First-principles data

When Ga2O3 in R-3c (corundum-type structure, in shear on (0001) along [-1100], other stresses relaxed) is calculated with DFT-r2SCAN, the shear-induced dilatation at 1.4% shear strain is 0.0 %, the shear-induced dilatation at 3.5% shear strain is 0.1 %, the shear-induced dilatation at 7% shear strain is 0.4 %, the shear-induced dilatation at 10.5% shear strain is 0.9 % and the shear-induced dilatation at 14% shear strain is 1.7 %. When AlAs in F-43m (in compression along [110], other stresses relaxed) is calculated with DFT-r2SCAN, the (V − V_0)/V_0 at 0.8% strain in compression is -0.4 %, the (V − V_0)/V_0 at 2% strain in compression is -1.1 %, the (V − V_0)/V_0 at 4% strain in compression is -2.2 %, the (V − V_0)/V_0 at 6% strain in compression is -3.4 %, the (V − V_0)/V_0 at 8% strain in compression is -4.7 % and the (V − V_0)/V_0 at 10% strain in compression is -5.9 %.